When ordered AuGaTe0.5Se1.5 (C2, monoclinic) is calculated with r²SCAN (remark: doubtful: the cell and its end members may not have kept one structure), the excess enthalpy over a mechanical mixture of I-42d AuGaTe2 and I-42d AuGaSe2 is -1.250 meV/atom.